Simulation summary

| crystal | symmetry | system | method | remark | result |
|---|---|---|---|---|---|
| rutile tin dioxide | - | arsenic replacing tin, charge +1, atom: Sn with 6 O at 2.03 to 2.13 Å, 3.2 Å from the defect | HSE06 ΔSCF on r2SCAN geometries | such values missed their lab check, which had only other elements | ΔBE(Sn 3d) vs. defect-free bulk 0.55 eV |
| gallium nitride | - | fluorine–tin defect pair (F_N–Sn_Ga), charge +1, atom: Sn with 3 N at 2.12 Å and 1 F at 2.75 Å, part of the defect | PBEsol ΔSCF on r2SCAN geometries | such values missed their lab check, which had only other elements | Sn 3d core-level binding energy shift relative to substitutional Sn on the Ga site in charge state +1 -1.04 eV |
| silicon | - | bismuth–tin defect pair (Bi_Si–Sn_Si), charge +1, atom: Sn with 3 Si at 2.51 Å and 1 Bi at 2.79 Å, part of the defect | HSE06 ΔSCF on r2SCAN geometries | such values missed their lab check, which had only other elements; one k-point can split like atoms by about 0.3 eV | Sn 3d core-level binding energy shift relative to substitutional Sn on the Si site in charge state 0 0.53 eV |
| α-quartz SiO2 | P3221 | As on Si's site next to Sn on Si's site, charge +1, atom: Sn with 4 O at 1.89 to 2.00 Å, part of the defect | HSE06 ΔSCF on r2SCAN geometries | such values missed their lab check, which had only other elements | Sn 3d core-level binding energy shift relative to substitutional Sn on the Si site in charge state 0 1.17 eV |
| wurtzite ZnO | P63mc | F on O's site next to Sn on Zn's site, charge +1, atom: Sn with 3 O at 2.09 to 2.10 Å, part of the defect | PBEsol ΔSCF on r2SCAN geometries | such values missed their lab check, which had only other elements | Sn 3d core-level binding energy shift relative to substitutional Sn on the Zn site in charge state +2 -1.48 eV |
| InGaZnO4 | P2/m | Sn on In's site next to a vacancy of Ga, Ga and Zn ordered in rows, charge -2, on the In site with 6 O at 2.17 to 2.23 Å, atom: Sn with 6 O at 2.03 to 2.16 Å, part of the defect | r2SCAN ΔSCF | such values missed their lab check, which had only other elements | Sn 3d core-level binding energy shift relative to substitutional Sn on the Ga site in charge state +1 -1.22 eV; initial-state component of the Sn 3d XPS chemical shift, referenced to tin substituting for gallium in the +1 charge state -1.19 eV; Sn 3d XPS shift due to final-state effects (referenced to tin substituting for gallium in the +1 charge state) -0.03 eV |
| germanium | - | tin–hydrogen defect pair (Sn_Ge–H_i), at the measured lattice, charge -1, atom: Sn with 4 Ge at 2.61 to 2.81 Å, part of the defect | HSE06 ΔSCF on r2SCAN geometries | such values missed their lab check, which had only other elements; one k-point can split like atoms by about 0.3 eV | Sn 3d core-level binding energy shift relative to substitutional Sn on the Ge site in charge state 0 -0.71 eV |
| bixbyite indium oxide | Ia-3 | nitrogen–tin defect pair (N_O–Sn_In), charge 0, on the In site with 6 O at 2.18 Å, atom: Sn with 1 N at 2.07 Å and 5 O at 2.12 to 2.13 Å, part of the defect | HSE06 ΔSCF on r2SCAN geometries | such values missed their lab check, which had only other elements | Sn 3d core-level binding energy shift relative to substitutional Sn on the In site in charge state +1 -0.75 eV |
| m-hafnium oxide | - | tin–vacancy defect pair (Sn_Hf–Vac_O), charge +2, on the O site with 3 Hf at 2.04 to 2.14 Å, atom: Sn with 6 O at 2.02 to 2.15 Å, part of the defect | HSE06 ΔSCF on r2SCAN geometries | such values missed their lab check, which had only other elements | Sn 3d core-level binding energy shift relative to substitutional Sn on the Hf site in charge state 0 0.65 eV |
| amorphous SiO2 on rutile SnO2(101) | - | Sn atom (bonded to 6 O at 2.05 to 2.08 Å; 6.4 Å into the rutile SnO2 from the interface) in a stack | r2SCAN ΔSCF on HSE06 geometries | atoms' shifts narrowly missed their lab check; one small model of the interface | core-level Sn 3d binding-energy shift (relative to the mean line inside the rutile SnO2) 0.06 eV |
| alpha-tin monoxide | P4/nmm | oxygen–tin divacancy (Vac_O–Vac_Sn), charge 0, atom: Sn with 4 O at 2.13 to 2.47 Å, 4.3 Å from the defect | r2SCAN ΔSCF | such values missed their lab check, which had only other elements | ΔBE(Sn 3d) vs. defect-free bulk 0.12 eV; initial-state component of the tin 3d XPS chemical shift, referenced to the defect-free host 0.13 eV; final-state contribution to the Sn 3d core-level shift relative to the perfect crystal -0.01 eV |
| carbon | Fd-3m | oxygen–tin defect pair (O_C–Sn_C), charge -2, atom: Sn with 1 O at 1.82 Å and 7 C at 1.93 to 2.55 Å, part of the defect | PBEsol ΔSCF on r2SCAN geometries | such values missed their lab check, which had only other elements | Sn 3d core-level binding energy shift relative to substitutional Sn on the C site in charge state 0 -2.43 eV |